First-principles data

- the reaction Rh(C2H4)2(Cp)* → Rh(C2H4)2* + (Cp)* on Rh(100): r²SCAN+rVV10//rev-vdW-DF2 (remark: the same calculation in rev-vdW-DF2 missed its lab check; the barrier may be too low, as DFT didn't follow the whole path) Ea,app (from the gas-phase reactant) -3.83 eV
- the reaction Ti(CH3)Cl3* → Ti(CH2)Cl3* + H* on Al-terminated Al3Ti(110) precovered with 17.1 Al per nm², 1.4 nm² cell: optB88-vdW//rev-vdW-DF2 (remark: the same calculation in rev-vdW-DF2 missed its lab check on clean surfaces' barriers; DFT didn't follow the whole path) Ea,app (from the gas-phase reactant) -0.19 eV
- surface reaction HCOOH(ads) → HCO(ads) + OH(ads) on CH2CHCH2-covered Ir(111) (2.9 CH2CHCH2 per nm²), simulation cell of 1.03 nm² in the surface plane: r²SCAN+rVV10//rev-vdW-DF2 (remark: the same calculation in rev-vdW-DF2 missed its lab check on clean surfaces' barriers; any barrier to entering the layer is left out) Ea,app (from the gas-phase reactant) -0.65 eV
- the reaction Al(CH3)3* → Al(CH3)2* + CH3* on Ru(10-15) precovered with 2.4 Me-amd per nm², 1.69 nm² cell, Me-amd: N,N'-dimethylacetamidinate: RPBE//rev-vdW-DF2 (remark: the barrier may be far too high, as the path may not begin at the reactant's lowest pose; any barrier to entering the layer is left out) Ea,app (from the gas-phase reactant) 1.51 eV
- the reaction Ni(CH2CHCH2)2* → Ni(CH2CHCH2)* + CH2CHCH2* on Ni/Si-terminated NiSi(111) precovered with 5.2 CH3 per nm², 1.16 nm² cell: RPBE//rev-vdW-DF2 (remark: the saddle has no imaginary mode on a rigid slab; the surface itself rearranges; the layer rearranges into a higher form than its reference, and a lower one may exist; getting through the layer probably has a higher barrier; the saddle is mainly another motion than the bond's breaking) Ea,app (from the gas-phase reactant) 2.43 eV
- the reaction CH3OH* → CH3* + OH* on Mo(110) precovered with 7.1 CO per nm², 1.12 nm² cell: optB88-vdW//rev-vdW-DF2 (remark: the same calculation in rev-vdW-DF2 missed its lab check on clean surfaces' barriers; a lower path, on which other bonds change too, may exist; any barrier to entering the layer is left out) Ea,app (from the gas-phase reactant) -0.08 eV
- dissociation of adsorbed Al(CH3)2Cl into adsorbed Al(CH3)Cl and CH3 on the Al/Rh-terminated RhAl(110) surface bearing 11.9 F atoms per nm², simulation cell of 1.01 nm² in the surface plane: rev-vdW-DF2 (remark: this method missed its lab check on clean surfaces' barriers; the layer has a lower arrangement that the search missed; the saddle has no imaginary mode on a rigid slab; the surface itself rearranges; the layer rearranges into a higher form than its reference, and a lower one may exist; may include a further rebuilding of the surface; any barrier to entering the layer is left out) Ea,app (from the gas-phase reactant) -1.67 eV
- reaction Ru(tmm)(CO)3* → Ru(CH2C(CH)CH2)(CO)3* + H* on Al/Ru-terminated RuAl(110), tmm: trimethylenemethane: optB88-vdW//rev-vdW-DF2 (remark: the same calculation in rev-vdW-DF2 missed its lab check) Ea,app (from the gas-phase reactant) -2.50 eV
- Co(CO)3(NO)* → Co(CO)2(NO)* + CO* on the Co/Si-terminated CoSi(100) surface with 20.5 preadsorbed Co atoms/nm², simulation cell of 1.17 nm² in the surface plane: optB88-vdW//rev-vdW-DF2 (remark: the same calculation in rev-vdW-DF2 missed its lab check on clean surfaces' barriers) Ea,app (from the gas-phase reactant) -3.54 eV
- reaction Ru(CO)4* → Ru(CO)3* + CO* on Ru/Si-terminated CsCl-type RuSi(110) precovered with 14.4 Si per nm², simulation cell of 0.97 nm² in the surface plane: rev-vdW-DF2 (remark: this method missed its lab check on clean surfaces' barriers) Ea,app (from the gas-phase reactant) -1.79 eV
- the reaction Al(CH3)3* → Al(CH3)2* + CH3* on Al-terminated γ-TiAl(110) precovered with 4.4 N(CH3)2 per nm², 1.37 nm² cell: optB88-vdW//rev-vdW-DF2 (remark: the same calculation in rev-vdW-DF2 missed its lab check on clean surfaces' barriers; the saddle has no imaginary mode on a rigid slab; the layer rearranges into a higher form than its reference, and a lower one may exist) Ea,app (from the gas-phase reactant) 0.88 eV
- H transfer from adsorbed C2H6 to the Mo/Si-terminated tetragonal MoSi2(110) surface to give C2H5* and H*: RPBE//rev-vdW-DF2 Ea,app (from the gas-phase reactant) 1.27 eV